Calculated properties

Calculations on a Cr_Ga center in ZB AsGa (charge -1, spin 2, about Cs symmetry, nucleus: As with 3 Ga at 2.41 to 2.44 Å and 1 Cr at 2.49 Å, 2.49 Å from the atom with the most spin, mean of 2 alike) with DFT-HSE06 yield a ⁷⁵As nuclear quadrupole coupling constant of -102 MHz, an EFG asymmetry parameter η of 0.13, a Voronoi spin population of the atom of -0.024 electrons, a spin-up minus spin-down s occupation in the atom's PAW sphere of -0.006 electrons, a p-orbital spin population in the atom's PAW sphere of -0.042 electrons and a d contribution to the site's PAW-sphere spin magnetisation of 0.007 electrons.
With r2SCAN on HSE06 geometries, we obtain for a Sc_Ga-N_i pair in alpha-GaN (charge 0, spin 1/2, about C1 symmetry, nucleus: Sc with 5 N at 2.01 to 2.16 Å, part of the defect, 2.01 Å from the atom with the most spin) (remark: not checked against measurements) an e²qQ/h of ⁴⁵Sc of 22.6 MHz.
Calculations on a Ga vacancy near the interface of SiO2 on the polar faces of Al0.25Ga0.75N (0.8 Å into the Al0.25Ga0.75N from interface 1, the metal face, (0001), of Al0.25Ga0.75N against SiO2, at a site bonded to 3 N + 1 O) with DFT-HSE06 (remark: one site in one model; includes a wider rearrangement of the stack; this method missed its lab check) yield a defect transition level above the valence band of Al0.25Ga0.75N for charge +2 → +1, without lattice relaxation after the transition of 3.44 eV, an ionic relaxation energy in charge state +1 after a vertical transition from charge state +2 of 1.47 eV, a defect transition level above the valence band of Al0.25Ga0.75N for charge +1 → +2, without lattice relaxation after the transition of 0.62 eV, an ionic relaxation energy in charge state +2 after a vertical transition from charge state +1 of 1.36 eV and a configuration-coordinate difference ΔQ between the +2 and +1 charge states of 3.3 amu^½ Å.
With a mean-field microkinetic model on RPBE//rev-vdW-DF2 (worse than guessing on published processes), we obtain for thermal atomic layer deposition of Mo5Si3 from Mo(C6H6)2, followed by SiCl4 and then H2, on the Si-terminated Mo5Si3(110) surface (doses: 10 Pa for 2 s then 100 Pa for 10 s then 100 Pa for 10 s, with 5 s purges) (remark: this model missed its lab check; the model has no sink for the precursor's carbon, so any that stays limits growth; no growth of Mo5Si3; that may be false, as this functional puts deposition too far uphill) a net Mo GPC at 400 °C of 0.00 atoms/nm² and a net Si GPC at 400 °C of 0.00 atoms/nm².
Calculations on the reaction O(surface) + H2S(g) → S(surface) + H2O(g) on initially bare rutile SnO2(110), after replacing 1.6 O per nm² by S (1.29 nm² slab cell) with rev-vdW-DF2//r2SCAN+rVV10 (remark: not checked against measurements; sensitive to the slab's thickness) yield a ΔEr averaged over coverage from 0 to this value of -0.66 eV and a mean ΔE_rxn from 0.8 nm⁻² up to this coverage of -0.63 eV.
With r2SCAN+rVV10, we obtain for the band of the Hf-O stretch of O bonded to Hf and La (mixed with the Si-O stretch of OH bonded to Hf and Si; one mode per cell) at the reacting site after the step La-O-H* + HfCl4 → La-O-HfCl3* + HCl (earlier: LaCp3 binds at O-H and loses Cp as CpH, then H2O replaces the grafted group's Cp with OH, releasing CpH (twice)) on SiO2(101) (α-cristobalite, 4.9 single silanols/nm²) (1.6 nm² per periodic cell) (remark: the product may have lower forms) an average interatomic distance in the bonds that stretch of 1.835 Å, a Cartesian force constant of the bonded pair projected onto the bond axis of 32.6 eV/Å² and a fraction of the band's vibrational character from the assigned motion of 56 %.
With HSE06 on r2SCAN geometries, we obtain for an In atom (bonded to 6 O; 2.82 Å from the defect) at an O vacancy holding two H (charge +2; as one H on metal and a hydroxyl; the missing O was bonded to 2 In and 1 Ga; nearest metals Ga at 1.8 Å, In at 2.1 Å, In at 2.5 Å, Ga at 2.9 Å and Zn at 3.1 Å) in amorphous In-Ga-Zn oxide (In:Ga:Zn = 2:3:1) (remark: such values missed their lab check, which had only other elements; a learned potential made the glass) a QCC C_Q for In-115 of 225 MHz.
With transition-state theory on rev-vdW-DF2 on r2SCAN+rVV10 geometries, we obtain for one Ne atom on free-standing graphene with a divacancy whose 4 rim atoms each carry one H (remark: not checked against measurements; rough, by a factor of ten or more; no tunnelling) a log10 of the permeation rate per pore in s⁻¹ from the gas at 1 bar and 25 °C of -48.1 and a log10 of the permeation rate per pore in s⁻¹ from the gas at 1 bar and 400 °C of -17.9.
Calculations on polar orthorhombic (Pca21) HfO2 with Sn on 6.25% of the cation sites (clamped to the polar phase's (111) plane at 0% biaxial strain, in its own lowest orientation, one quasi-random Hf30Sn2O64 cell) with DFT-PBEsol (remark: not checked against measurements) yield a minimum pseudocubic lattice parameter of 5.014 Å, an intermediate pseudocubic lattice parameter of 5.043 Å and a maximum pseudocubic lattice parameter of 5.236 Å.
Calculations on NbAl3 (I4/mmm) (D022 structure, under a constant hydrostatic pressure of 4 GPa, in tension along [100], other stresses relaxed, stress and strain counted from the hydrostatic state) with DFT-r2SCAN (remark: past the first instability in r2SCAN) yield a volumetric strain at a tensile strain of 15% of 8.3 %, a volumetric strain at a tensile strain of 16.2% of 8.6 % and a volumetric strain at a tensile strain of 17.5% of 7.0 %.
Calculations on a Nb_Hf-Si_Hf pair in monoclinic HfO2 (charge -2, spin 1/2, about C1 symmetry, nucleus: O with 1 Si at 1.65 Å, 1 Hf at 2.11 Å and 1 Nb at 2.16 Å, 2.16 Å from the atom with the most spin) with PBEsol on HSE06 geometries (remark: may be spin-contaminated) yield a ¹⁷O Fermi contact term of 52.3 MHz, a ¹⁷O anisotropic hfi parameter (A∥ − a)/2 of 10.8 MHz, a ¹⁷O CQ of -3.04 MHz and a Voronoi spin population of the atom of 0.019 electrons.
With rev-vdW-DF2//r2SCAN+rVV10, we obtain for the etch reaction LaCl3(s) + 2 THF(g) → LaCl3(THF)2(g) of bulk LaCl3 (P63/m) (remark: only r2SCAN+rVV10 has a lab check's verdict) an overall energy of reaction per atom etched of 0.92 eV.